Simulation summary

1. MnAlGe, (100) film, about 8 Å thick, with Fe for the outermost Mn: DFT-PBEsol E<sub>vac</sub> − E<sub>F</sub> 4.60 eV
2. PdNb2S6, sheet: DFT-PBEsol (remark: doubtful) E<sub>vac</sub> − E<sub>F</sub> 5.67 eV
3. Zr<sub>2</sub>Zn (I4/mmm, No. 139), (100) surface, 8.2 Å film: DFT (LDA) E<sub>vac</sub> − E<sub>F</sub> 3.80 eV
4. RuNi (R-3m, No. 166), (10-10) surface, 5.2 Å film: DFT-PBEsol E<sub>vac</sub> − E<sub>F</sub> 4.85 eV
5. PdTeSe (P3m1, No. 156), (11-20) surface, 7.9 Å film: DFT (LDA) E<sub>vac</sub> − E<sub>F</sub> 4.83 eV
6. HfPtSi<sub>2</sub> (Pmn2<sub>1</sub>, No. 31), (010) surface, 5.7 Å film: DFT-r2SCAN E<sub>vac</sub> − E<sub>F</sub> 4.53 eV
7. V<sub>2</sub>N (I4<sub>1</sub>/amd, No. 141), (110) surface, 7.0 Å film: DFT-PBEsol E<sub>vac</sub> − E<sub>F</sub> 3.65 eV
8. TiNbSi<sub>2</sub> (Immm, No. 71), (010) surface, 4.5 Å film: DFT-PBEsol E<sub>vac</sub> − E<sub>F</sub> 3.80 eV